{"formula": "rhombohedral Al2Mn5", "sg": "No. 166", "xc": "PBEsol", "remark": "doubtful", "polycrystalline transverse sound velocity [km s⁻¹]": 3.725, "Debye temperature from elastic constants [K]": 550.8}
{"formula": "orthorhombic B4AlSb3As2", "sg": "No. 44", "case": "+2.25% strain along [001], no Poisson relaxation", "xc": "PBEsol", "min. optical phonon freq. at Γ (imag. as negative) [cm⁻¹]": 61.05}
{"formula": "orthorhombic Zn2BeS3", "sg": "No. 44", "xc": "PBEsol", "mean atomic volume [Å³ per atom]": 17}
{"formula": "trigonal SnAuAs", "sg": "No. 156", "xc": "r²SCAN", "min. optical phonon freq. at Γ (imag. as negative) [cm⁻¹]": 92.53}
{"formula": "In3AlAs4", "sg": "Pmm2", "xc": "r²SCAN", "min. optical phonon freq. at Γ (imag. as negative) [cm⁻¹]": 52.45}
{"formula": "cubic RhHf3", "sg": "No. 225", "xc": "r²SCAN", "remark": "without LO-TO splitting", "highest optical phonon frequency at Γ [cm⁻¹]": 130}
{"formula": "monoclinic RhTeS2", "sg": "No. 12", "case": "(001) in-plane biaxial strain of +2.4%, no out-of-plane cell relaxation", "xc": "HISS", "min. optical phonon freq. at Γ (imag. as negative) [cm⁻¹]": -61.33}
{"formula": "Pd2LiCd5", "sg": "Cmmm", "xc": "vdW-DF3-opt1", "mean atomic volume [Å³ per atom]": 18}
{"formula": "orthorhombic tantalum pentoxide (Ta2O5)", "sg": "No. 65", "case": "under biaxial strain of +1.6% in the (010) plane", "xc": "PBEsol", "remark": "doubtful: two programs disagree under PBEsol", "min. optical phonon freq. at Γ (imag. as negative) [cm⁻¹]": -178.0}
{"formula": "tetragonal GaZnZr2Sc4C2", "sg": "No. 139", "xc": "PET-MAD-S 1.6 (machine-learned potential)", "remark": "doubtful: the cell and its end members may not have kept one structure", "E_mix (ref. Sc2ZrGaC and Sc2ZrZnC, both P4/mmm) [meV per atom]": -2.760}
{"formula": "orthorhombic ZnPb3STe3", "sg": "No. 38", "xc": "r²SCAN", "formation energy [eV per atom]": -0.5}
{"formula": "rhombohedral NiCo3ScMg", "sg": "No. 160", "xc": "LDA", "magnetization M [Bohr magnetons per atom]": 0.5}
{"formula": "tetragonal SrNa2SiO4", "sg": "No. 121", "xc": "PBEsol", "average ε∞": 2.954, "directionally averaged long-wavelength refractive index": 1.719, "birefringence Δn (ne − no)": 0.060}
{"formula": "orthorhombic PtSbTe", "sg": "No. 31", "xc": "HSE06", "remark": "without LO-TO splitting", "highest optical phonon frequency at Γ [cm⁻¹]": 190}
{"formula": "L12 Pt3Cr", "sg": "No. 221", "case": "under biaxial strain of -1.5% in the (001) plane", "xc": "PBEsol+DMFT", "largest screened d-shell local moment in the paramagnetic phase [μB]": 3.437, "highest instantaneous on-site magnetic moment of the d electrons [μB]": 3.701}
{"formula": "tetragonal BiSO", "sg": "No. 139", "xc": "r²SCAN", "min. optical phonon freq. at Γ (imag. as negative) [cm⁻¹]": 55.73}
{"formula": "tetragonal Ru2CaGeAs", "sg": "No. 107", "case": "under biaxial strain of +0.5% in the (100) plane", "xc": "PBEsol+DMFT", "largest screened d-shell local moment in the paramagnetic phase [μB]": 0.091, "highest instantaneous on-site magnetic moment of the d electrons [μB]": 1.433, "quasiparticle mass enhancement": 1.124}
{"formula": "orthorhombic IrAsTe", "sg": "No. 31", "case": "under biaxial strain of +1% in the (100) plane", "xc": "PBEsol", "calculated Eg [eV]": 0.0}
{"formula": "tetragonal GaAg2YS4", "sg": "No. 82", "xc": "MACE-MPA-0 (machine-learned potential)", "remark": "without LO-TO splitting", "highest optical phonon frequency at Γ [cm⁻¹]": 316}
{"formula": "AuGaSn", "sg": "F-43m", "xc": "PBEsol", "formation energy [eV per atom]": -0.2}
{"formula": "trigonal Ni2CaMgP2", "sg": "No. 164", "xc": "PBEsol+DMFT", "largest screened d-shell local moment in the paramagnetic phase [μB]": 0.057, "highest instantaneous on-site magnetic moment of the d electrons [μB]": 0.944, "quasiparticle mass enhancement": 1.224}
{"formula": "LiLuC", "sg": "F-43m", "xc": "DD-RSH-CAM", "calculated smallest direct gap [eV]": 1.414}
{"formula": "rhombohedral HgNa2Rb2P2", "sg": "No. 166", "xc": "PBEsol", "remark": "doubtful: two programs disagree under PBEsol", "polycrystalline transverse sound velocity [km s⁻¹]": 1.188, "Debye temperature from elastic constants [K]": 125.0}
{"formula": "rhombohedral Cd3SnSeTe3", "sg": "No. 160", "case": "in the SnGe3SeTe3 lattice", "xc": "PBEsol", "density of states N(E) averaged over approximately EF ± 0.2 eV [states/eV per atom]": 0.158}